Computed values

Compound & Space group & System & Theory & Remark & Result \\
\hline
complexation reaction [Fe(H$_{2}$O)$_{6}$]³⁺ + C$_{2}$O$_{4}$²⁻ = [Fe(C$_{2}$O$_{4}$)(H$_{2}$O)$_{4}$]⁺ + 2 H$_{2}$O in water & - & ligand, in any protonation state: oxalate & r2SCAN-D4/SMD//B3LYP-D4 with 12 explicit outer waters & the same calculation in ωB97M-V/SMD missed its lab check; the method's mean absolute error on like measurements is 1.9 log units & binding constant expressed as log10 K at 25 °C 11.6 \\
a-InGaZnO (In:Ga:Zn = 1:3:2) & - & Ga atom (neighbours O at 1.82, 1.83 and 1.84 Å; nearest metal Ga at 2.67 Å; 1.9 Å from the defect) with the most spin in its sphere at an O vacancy (charge +1; the missing O was bonded to 2 Ga and 1 Zn; nearest metals Ga at 1.9 Å, Ga at 1.9 Å, Zn at 2.8 Å, Ga at 3.2 Å and Ga at 3.3 Å) & HSE06 on r2SCAN geometries & not checked against measurements; a learned potential made the glass; this method's Ga and In couplings were 30 to 70% too small in two measured radicals; the isotropic part lacks core polarization; this form is never the stable one in HSE06 & isotropic hyperfine parameter for ⁶⁹Ga 1045 MHz; smallest-magnitude principal component of the ⁶⁹Ga HFC tensor 977 MHz; ⁶⁹Ga hyperfine principal value (intermediate in magnitude) 979 MHz; ⁶⁹Ga hyperfine principal value (largest in magnitude) 1179 MHz \\
α-quartz silica & P3$_{2}$21 & S-on-O substitution, N↑ − N↓ equivalent to 1 μB at q = +1 and 0 μB at q = 0 & DD-r2SCAN & such values missed their lab check & Franck–Condon relaxation energy in charge state +1 after a vertical transition from charge state 0 1.14 eV; S (q = +1, from the q = 0 geometry) 21; ħω_eff, charge state q = +1, along the +1/0 configuration coordinate 45 meV; Franck–Condon relaxation energy in charge state 0 after a vertical transition from charge state +1 1.19 eV; S (q = 0, from the q = +1 geometry) 20; ħω_eff, charge state q = 0, along the +1/0 configuration coordinate 50 meV \\
gas-phase reaction V(NtBu)Br3 → V(NtBu)Br2 + Br & - & - & a collision-limit estimate on r2SCAN-D4//PBE0-D3(BJ) & not checked against measurements & upper-bound log10 k(p→∞) at 200 °C, with k in s⁻¹ -15.7; upper-bound log10 k(p→∞) at 300 °C, with k in s⁻¹ -9.7; upper-bound log10 k(p→∞) at 400 °C, with k in s⁻¹ -5.6 \\
a-InGaZnO (In:Ga:Zn = 2:1:1) & - & O atom (bonded to 1 In and 2 Ga; 3.38 Å from the defect) at interstitial H (charge +1; as a hydroxyl; nearest metals Ga at 2.5 Å, In at 2.7 Å, In at 3.0 Å, In at 3.3 Å and Zn at 3.5 Å) & DFT-r2SCAN & not checked against measurements; a learned potential made the glass; without the cell's charged background, about 0.2 eV higher per unit of positive charge; with the core hole its sign may differ & initial-state chemical shift of the O 1s binding energy from its mean in the defect-free film 0.14 eV; initial-state O 1s core-level shift (CLS) from the same atom's binding energy in the pristine structure 0.27 eV \\
interstitial F at the (112)[1-10] symmetric tilt grain boundary in C11b MoSi2 & - & with 1.22 solute atoms per square nanometre & RPBE & not checked against measurements & energy of segregation from the same kind of site in bulk MoSi$_{2}$ to the most stable site (negative if bound) -3.17 eV \\
amorphous HfO2 with 6.7 OH per nm² & - & reaction C3H9OSi* + H2O → C3H10OSi + OH* at a full inhibitor layer of methoxytrimethylsilane (bound by SiMe3(OMe) + H* → SiC3H9* + CH4O; 2.5 per nm²), 1.19 nm² cell & r2SCAN+rVV10 & this method missed its lab check on layers' densities and losses; one patch of a glass that a learned potential made & energy barrier with respect to the adsorbed state 1.08 eV; saddle-point energy relative to the isolated reactants 0.07 eV; reaction energy before product desorption, relative to the separated reactants -0.19 eV; reaction energy from the separated reactants to the separated products 0.47 eV; E$_{des}$ of the gaseous product 0.65 eV \\
three-step thermal RhAl ALD on the Al/Rh-terminated (110) face of RhAl with [RhCl(PF3)2]2, Al(CH3)3 and H2 pulsed in that order & - & doses: 10 Pa for 2 s then 100 Pa for 10 s then 100 Pa for 10 s, with 5 s purges & a mean-field microkinetic model on r2SCAN+rVV10//rev-vdW-DF2 (worse than guessing on published processes) & this model missed its lab check; growth from the precursor alone may be false; self-limited growth; the cycles swing, perhaps falsely, and their mean is taken & net Al atom uptake per ALD cycle at 300 °C 7.8 atoms/nm²; net Rh atom uptake per ALD cycle at 300 °C 8.7 atoms/nm² \\
clean Si(001)-(2×1) under +1.5% biaxial strain & - & reaction SiH2Cl2(g) → SiHCl2* + H* (dissociative adsorption) at the two atoms of one dimer (bare Si and bare Si), surface supercell of 2.44 nm² & r2SCAN+rVV10 & this method missed its lab check on barriers & activation energy with respect to the adsorbed reactant 0.13 eV; energy of the transition state above the separated reactants -0.27 eV; activation energy of the reverse reaction 2.15 eV; overall activation energy, largest rise from any state to a later one 0.13 eV \\
Mo(NMe2)4 adsorbed on bare Cu(111) & - & molecular adsorption, coverage 0.67 nm⁻² & r2SCAN+rVV10 & this method missed its lab check & E$_{ads}$ (negative for stable adsorption) -1.90 eV \\
4H-silicon carbide & P6$_{3}$mc & Mg-on-Si substitution, lattice site of multiplicity 2 and Wyckoff letter a, bonded to 4 C, bond lengths averaging 1.88 Å & DFT-r2SCAN & - & minimum Mg–C interatomic distance in charge state -1 2.06 Å; magnitude of the Mg displacement from its lattice site for defect charge -1 0.04 Å \\
face-centered cubic iridium & - & diffusion of Ir-site Ga via Ir vacancies, path: the lowest for long-range travel & RPBE & the same calculation in PBEsol missed its lab check & lowest eigenvalue of the saddle-point elastic dipole tensor relative to the orientation-averaged ground state (positive for lattice expansion) -1.6 eV; second-largest eigenvalue of the migration dipole tensor P$_{sad}$ − ⟨P$_{gs}$⟩, ground state averaged over its orientations, positive sign for dilation 3.1 eV; largest principal value of the saddle-point elastic dipole tensor relative to the orientationally averaged ground-state dipole tensor (positive for lattice expansion) 14.3 eV \\
neutral F atom interacting with a neutral I atom in vacuum & - & pair energy minus the sum of the isolated-atom energies, lowest state found & scalar-relativistic MP2 & not checked against measurements & V(r = 1.8 Å) -3.043 eV \\
amorphous oxide of In and Zn in the atomic ratio 1:2 & - & O atom (bonded to 2 In and 2 Zn; 3.72 Å from the defect) at interstitial H (charge -1; as H on metal; nearest metals Zn at 1.6 Å, In at 1.9 Å, Zn at 2.7 Å, Zn at 2.8 Å and Zn at 2.8 Å) & LAK on r2SCAN geometries & such values missed their lab check; a learned potential made the glass; the structure isn't a minimum in HSE06; usually not the lowest form at this charge & ¹⁷O quadrupole coupling C_Q (eQV_zz/h) 2.18 MHz \\
gas-phase dissociative electron attachment e⁻ + Ta(NtBu)H2 → TaH2⁻ + NtBu & - & - & r2SCAN-D4//ωB97X-D3(BJ) & not checked against measurements; a ground state's spin is unsure & minimum energy thermochemically required for the reaction at 0 K 5.51 eV \\
the gas-phase reaction Si(iBu)(OMe)3 → Si(OMe)3 + iBu & - & - & a collision-limit estimate on ωB97M(2)//PBE0-D3(BJ) & not checked against measurements & upper-bound log10 k(p→∞) at 200 °C, with k in s⁻¹ -23.3; upper-bound log10 k(p→∞) at 300 °C, with k in s⁻¹ -15.6; upper-bound log10 k(p→∞) at 400 °C, with k in s⁻¹ -10.2 \\
Ru_5 cluster on a 1T-HfS$_{2}$ monolayer & - & adsorption only, no surface reaction & r2SCAN+rVV10 & this method missed its lab check; a larger cell may hold a lower, longer shape; rests on an intact structure that is metastable against reacting with the surface & energy of the heaped or upright form less the flat-lying form 1.40 eV \\
elementary step NiHCl* → NiCl* + H* at the Al/Ni-terminated (110) surface of NiAl & - & - & RPBE//rev-vdW-DF2 & this method puts whole depositions too far uphill & reaction energy with each species adsorbed separately 0.11 eV \\
Si$_{46}$N$_{32}$C$_{26}$H$_{28}$ model of a-SiCN:H at 21 at% H & - & one H2O molecule, at the minimum-energy site of one simulation cell, centre 2.02 Å from the closest atom of the guest-free glass, closest contact H···H = 1.67 Å & PBE0-D3(BJ) on r2SCAN+rVV10 geometries & not checked against measurements; the glass is a bond-switching model; bonds of the glass change; for the intact gas, which may also react with the glass & incorporation energy E$_{inc}$ (free-gas reference, negative means bound) -1.22 eV \\
SiI(ads) on Si-terminated WSi$_{2}$(112), tetragonal phase & - & - & optB88-vdW//rev-vdW-DF2 & the same calculation in rev-vdW-DF2 missed its lab check & ΔE$_{form}$ with SiH$_{4}$, HI and H$_{2}$ gases as the energy reference -1.20 eV \\
gas-phase ion-pair formation e⁻ + MoO2Et → MoO2⁻ + C2H5⁺ + e⁻ & - & - & ωB97M-V//ωB97X-D3(BJ) & not checked against measurements & minimum energy thermochemically required for the reaction at 0 K 9.00 eV \\
amorphous InGaZnO4 (cooled at 270 K/ps) & - & Ga atom (bonded to 4 O at 1.79 to 1.90 Å), defect-free, quenched sample 3 & r2SCAN with semicore states & such values missed their lab check; a learned potential made the glass; the sign means little, as η is near 1 & gallium-71 quadrupolar coupling C_Q -18.7 MHz \\
PtAl & P2$_{1}$3 & random vacancies on the Al sublattice, 12% of Al sites, equivalent to 6.2 per 100 total lattice sites & DFT-PBEsol & - & D$_{calc}$ 12.9 g/cc; ΔV/V$_{0}$ vs. the defect-free crystal with equal site count (uncertainty ≥ 0.5 percentage points) -2.6 % \\
rhodium silicide & Pnma & P-on-Si substitution & DFT-PBEsol & not checked against measurements & formation energy above that of the most favorable P site, at the Rh-rich extreme where the formation energy of a native defect falls to zero 0.00 eV; formation energy above that of the most favorable P site, at the Si-rich extreme where the formation energy of a native defect falls to zero 0.00 eV; formation energy above that of the most favorable P site, for chemical potentials at the middle of their allowed range 0.00 eV \\
SiH$_{3}$N(C(CH$_{3}$)(NCH(CH$_{3}$)$_{2}$))(CH(CH$_{3}$)$_{2}$)* → iPr-amd* + SiH$_{3}$* on the Co/Si-terminated CoSi(100) surface & - & iPr-amd: N,N'-diisopropylacetamidinate & harmonic transition-state theory on r2SCAN+rVV10//rev-vdW-DF2 & the same calculation in rev-vdW-DF2 missed its lab check on barriers; a lower path, on which other bonds change too, may exist; it probably has a faster way to split; the slab's lower magnetic state isn't used & log10 of the forward rate constant in s⁻¹ at 200 °C -5.6; log10 of the forward rate constant in s⁻¹ at 300 °C -2.4; log10 of the forward rate constant in s⁻¹ at 400 °C -0.2; log10 k$_{b}$ (s⁻¹ per site, unit coverages) at 300 °C -8.3; log10 of the reaction probability per gas-surface collision at 300 °C 0.0 \\
reaction 9 Cu(P(CH3)3)Cp(g) + 13 [Al(CH3)2Cl]2(g) → Cu9Al4(s) + 9 AlCp(g) + 13 Al(CH3)Cl2(g) + 9 P(CH3)3(g) + 39 CH3(g) & - & - & ωB97M-V with measured sublimation enthalpies and rev-vdW-DF2's formation energy of the solid & this method missed its lab check & enthalpy change of the reaction at 298 K 88.89 eV \\
PH* dissociation to H* and P* on the Si-terminated Mo$_{3}$Si(110) surface & - & - & rev-vdW-DF2 & not checked against measurements & reaction energy with each species adsorbed separately -0.07 eV \\
HfO$_{2}$, tetragonal, S.G. P42/nmc, cation sites 3.12% Gd and 3.12% Nb & - & no applied stress, one SQS realization with cell contents Hf$_{30}$GdNbO$_{64}$ & r2SCAN+rVV10 & - & mean Z* of Gd 4.05 e; mean Z* of Hf 5.29 e; mean Z* of Nb 5.95 e; mean Z* of O -2.63 e \\
B-O bond cleavage in BF$_{2}$-OSi(OH)$_{3}$ (a borosilicate glass cluster model) by HF with H$_{3}$O⁺ in aqueous solution & - & explicit solvation by 3 extra waters, 1 molar etchant in preassociated form, associative channel & ωB97M-V/SMD//B3LYP-D4 & this method missed its lab check; no saddle was found, so a constrained structure stands in for it & ΔG(TS3, B–O cleavage) vs. separated reactants at 25 °C 37.7 kJ mol⁻¹ \\
β-Ga2O3 & C2/m & Nb on Ga's site, octahedral Ga site, charge +2, no free-carrier scattering, 1e20 defects/cm³, axes b < c < a & HSE06 (partly with r2SCAN force constants) + T-matrix and Boltzmann transport & the same calculation in r2SCAN missed its lab check on dopants that give free carriers; the defect's scattering is probably a little low & lattice thermal conductivity κ$_{lat}$ in the [100] direction at 300 K 10.5 W/(m K); lattice thermal conductivity along the b axis at 300 K 16.0 W/(m K); lattice thermal conductivity perpendicular to the ab plane at 300 K 13.9 W/(m K) \\
gas-phase reaction RuH2(PF3)4 → RuH(PF3)4 + H & - & - & a collision-limit estimate on ωB97M(2)//PBE0-D3(BJ) with Lindemann falloff & not checked against measurements & log10 of an upper bound on the rate constant in s⁻¹ at 300 °C, in 100 Pa of N$_{2}$ -13.1 \\
diamond-cubic Ge & Fd-3m & Mg on Ge's site & DFT-HSE06 & - & minimum Mg–Ge interatomic distance in charge state 0 2.49 Å; magnitude of the Mg displacement from its lattice site for defect charge 0 0.22 Å; minimum Mg–Ge interatomic distance in charge state -1 2.49 Å; magnitude of the Mg displacement from its lattice site for defect charge -1 0.16 Å; minimum Mg–Ge interatomic distance in charge state -2 2.46 Å; magnitude of the Mg displacement from its lattice site for defect charge -2 0.08 Å \\